When the reaction Ru(acac)3* → Ru(CH3C(O)CHC(CH2)O)(acac)2* + H* on Ru(0001) predosed with 3.1 C2H5 per nm² (1.59 nm² cell, acac: acetylacetonate) is calculated with harmonic transition-state theory on RPBE//rev-vdW-DF2 (remark: may be too fast, as any rise to the separated fragments isn't counted; the reactant is unbound in this method, so this means little), the log10 of the forward rate coefficient in s⁻¹ at 200 °C is 7.3, the log10 of the forward rate coefficient in s⁻¹ at 300 °C is 8.3 and the log10 of the forward rate coefficient in s⁻¹ at 400 °C is 9.0. We ran harmonic transition-state theory on RPBE//rev-vdW-DF2 on the reaction Ir(acac)(CO)2* + H* → Ir(CO)2* + Hacac* on Ir(211) precovered with 5.5 H per nm² (1.82 nm² cell, Hacac: acetylacetone (enol), acac: acetylacetonate) (remark: an adsorbed state may be short-lived; the barrier may be too low, as DFT didn't follow the whole path; DFT didn't follow the whole path; may be too fast, as any rise to the separated fragments isn't counted) and found that its log10 of the forward rate coefficient in s⁻¹ per surface site at 200 °C, for unit coverages of the reactants is 4.2, its log10 of the forward rate coefficient in s⁻¹ per surface site at 300 °C, for unit coverages of the reactants is 5.8 and its log10 of the forward rate coefficient in s⁻¹ per surface site at 400 °C, for unit coverages of the reactants is 6.9.